Calculated properties

crystal & symmetry & system & theory & near-Fermi-level density of states (DOS, window half-width ≈ 0.4 eV) [states/eV per atom] \\
\hline
Al1 Ir1 Li1 Nb1 & P4̄2m & +1.6% biaxial strain in the (100) plane, other dimensions held & DFT-LDA & 0.265 \\